Calculated properties

| Crystal | System | Functional | Formation energy without structural relaxation [eV] | Variation of the total magnetic moment [μ_B] |
|---|---|---|---|---|
| sulphotsumoite (Bi3Te2S) | neutral Te vacancy (V_Te), Wyckoff position 2c at (0, 0, 0.35), Te-rich limit | r2SCAN+rVV10 | 1.98 | 0.0 |